First-principles data

formula & symmetry & functional & density [g/cm³] & energy above competing phases [meV/atom] & cohesive energy [eV/atom] \\
\hline
ZrN2O5 & P-1 & r²SCAN+rVV10 & 3.26 & 61 & 5.23 \\